DFT results

- Ge monovacancy near the interface between GeO2 and Ge(001), 8.4 Å into the Ge from interface 2, at a site bonded to 4 Ge: TASK (remark: one site in one model; not converged with the cell's size; the same calculation in HSE06 missed its lab check) ε(-1/-2) − E_VBM, Ge 0.18 eV, ε(-2/-3) − E_VBM, Ge 0.59 eV